DFT results

Within r²SCAN+rVV10, Cr₂Li₂O₇ (#62) is found to have a volumetric mass density of 2.01 g/cm^3, an energy relative to competing phases of 39 meV per atom and a crystal binding energy relative to isolated atoms of 4.75 eV/atom.